Crystal & Space group & Functional & Computed minimum vertical band gap in the presence of SOC [eV] \\
\hline
C10H14Cl6N4Sn & P-1 & r2SCAN+rVV10 & 2.75 \\
RbK2AcF6 & C2/m & r2SCAN & 5.98 \\
Cs2KAu3Bi2 & R-3m & r2SCAN+rVV10 & 1.47 \\
AgSbSe2 & Pnma & r2SCAN+rVV10 & 1.11 \\
BaCdAsI & R-3m & r2SCAN+rVV10 & 0.76 \\
TlBa2ReN4 & P21/m & r2SCAN & 2.39 \\
Cs2KAuO2 & P42/mnm & r2SCAN+rVV10 & 1.83 \\
LaAuO2 & P6_3/mmc & r2SCAN & 2.74 \\
KAuCO3 & Ibca & r2SCAN & 2.26 \\
Sn2GeSi & I-42d & r2SCAN & 0.20 \\
Ca3BiBr3 & Pm-3m & r2SCAN+rVV10 & 1.41 \\
SbAsS3 & Pnma & r2SCAN+rVV10 & 1.62 \\